RhCo (C2/m) by PBEsol => formation energy 0.1 eV per atom
TaV<sub>4</sub>WC<sub>6</sub> (P-6) by AM05 (remark: doubtful: it includes the strain energy of another functional's geometry) => formation energy -0.2 eV per atom
NbMoSe4 (Cm) by LDA (remark: doubtful: it includes the strain energy of another functional's geometry) => formation energy -0.8 eV per atom
1T-TiSe<sub>2</sub> (P-3m1) by SevenNet-l3i5 (machine-learned potential) (remark: doubtful: it includes the strain energy of another functional's geometry) => formation energy -1.1 eV per atom
PbSi<sub>3</sub>Ge<sub>4</sub> (P-43m) by PET-MAD-S 1.6 (machine-learned potential) => formation energy 0.1 eV per atom
ordered ZnSe<sub>0.5</sub>Te<sub>0.5</sub> (P3m1) by PET-MAD-S 1.6 (machine-learned potential) => formation energy -0.7 eV per atom
ordered Sn<sub>0.5</sub>Ge<sub>0.5</sub>Se (P2<sub>1</sub>/m) by vdW-DF-cx (remark: doubtful: it includes the strain energy of another functional's geometry) => formation energy -0.4 eV per atom
Y<sub>2</sub>Pt<sub>2</sub>BiSb (R3m) by PBE => formation energy -1.1 eV per atom
Zr<sub>6</sub>CN<sub>5</sub> (C2/m) by optB86b-vdW (remark: doubtful: it includes the strain energy of another functional's geometry) => formation energy -1.8 eV per atom
Ga<sub>2</sub>Al<sub>2</sub>NP<sub>3</sub> (Cm) by MACE-MPA-0 (machine-learned potential) => formation energy -0.5 eV per atom
WMoO6 (P21) by PBEsol => formation energy -2.1 eV per atom
AuFeTe<sub>2</sub> (P-3m1) by PBEsol (remark: doubtful) => formation energy 0.1 eV per atom